Calculations on rhombohedral SnSi8C (R3m) (-1.6% axial strain in the [11-20] direction) with PET-OMat-S (machine-learned potential) yield a mean atomic volume of 19.4 Å^3/atom.

Calculations on trigonal Mg6SeS2Te3 (P31m) with r²SCAN yield a mean atomic volume of 28.4 Å^3/atom.

Calculations on tetragonal AgIn5 (I4/mcm) (under 1 GPa pressure) with r²SCAN yield a mean atomic volume of 24.4 Å^3/atom.

With PBEsol, we obtain for Co4NiVS8 (R3m) (+3% biaxial strain in the (0001) plane) a mean atomic volume of 14.6 Å^3/atom.

Calculations on trigonal CaBeSbH (P3m1) with HSE06 yield a mean atomic volume of 17.3 Å^3/atom.

Calculations on trigonal Sb4S3Se2Te (P3m1) (+1.5% axial strain in the [1-100] direction) with BEEF-vdW yield a mean atomic volume of 29.3 Å^3/atom.

Calculations on monoclinic IrInS4 (P2/m) with r²SCAN yield a mean atomic volume of 19.5 Å^3/atom.

With SevenNet-0 (machine-learned potential), we obtain for trigonal ZrTiVN3 (P-3m1) (ordered P-3m1 structure with 33% unlike-atom pairs) a mean atomic volume of 10.3 Å^3/atom.